Computed values

At the DFT (r2SCAN) level, Ti2PtAu (No. 123) shows a mean Ti spin moment together with the spin it induces in its surroundings of 0.90 μB.
At the DFT (r2SCAN) level, Sc2FeGa3 (No. 2) shows a partial DOS of Sc 3d states at E_F per eV and Sc atom of 0.62, a partial DOS of Fe 3d states at E_F per eV and Fe atom of 1.01, a partial DOS of Ga 4s states at E_F per eV and Ga atom of 0.016 and a partial DOS of Ga 4p states at E_F per eV and Ga atom of 0.23.
At the DFT (r2SCAN) level, ScZrPt2Sn2 (R3m) shows an elastic tensor component C11 of 202 GPa, an elastic tensor component C12 of 98.3 GPa, an elastic tensor component C13 of 93.8 GPa, an elastic tensor component C33 of 204 GPa, an elastic tensor component C44 of 50.7 GPa and an elastic tensor component C14 of -1.3 GPa.
According to r²SCAN+U shifted to the HSE06 gap, Cu3Co3Te2O16 (No. 1) has a static index of refraction (electronic only) of 2.91, an optical dielectric constant of 8.44, a refractive index n (λ = 589 nm) of 2.85, a long-wavelength Δn of 0.484, a birefringence Δn at 589 nm of 0.259 and a photon energy hν at the 1 per micron onset of direct absorption of 1.53 eV.
At the DFT (r2SCAN) level, Ba6Si5N2 (Pmmn) shows a mean Bader charge on barium atoms of 1.23 e, a mean Bader charge on silicon atoms of -0.64 e and a mean Bader charge on nitrogen atoms of -2.09 e.
According to DFT (r2SCAN), Y3Pd3Cu2 (Cmcm) has a hyperbolic window width of 0.00 eV and an average interband ε₂ between 800 and 2500 nm of 38.
According to r²SCAN+rVV10, Rb3ThPu2Se6 (No. 12) has a total DOS at the Fermi energy calculated with SOC of 0.83 per eV per atom.
According to r²SCAN+U, Ca3Mn2Si3O12 (No. 88) has a calculated minimum direct band gap of 1.42 eV.
According to DFT (r2SCAN), Cu6OF11 (No. 38) has a first-neighbor distance r(Cu–O) of 1.86 Å and a first-neighbor distance r(Cu–F) of 1.91 Å.
According to DFT (r2SCAN), ZrTi2Ni3PdAs4 (Pm) has an elastic tensor component C46 of 0.9 GPa.
According to r²SCAN+rVV10, Tl3Bi2CrSe6 (No. 12) has a saturation magnetisation μ_0M_s of 0.11 T.
According to DFT (r2SCAN), CaMg3 (Fm-3m) has a CIE 1976 lightness of 88, an a* coordinate in CIELAB color space of -1, a CIE 1976 b* coordinate of 0.00 and a C*_ab of 1.